r2SCAN with HSE06 band edges run on Tb3ONSe2 (C2/m), F on O's site, in the growth that favours it most (remark: further charges may be stable) finished: energy of formation for net charge 0 with the electron chemical potential at the VBM = 0.42 eV
r2SCAN with HSE06 band edges run on CrVO4-type InPO4, Nd on the In site, in the growth environment that most promotes this defect finished: energy of formation for net charge +1 with the electron chemical potential at the VBM = 0.35 eV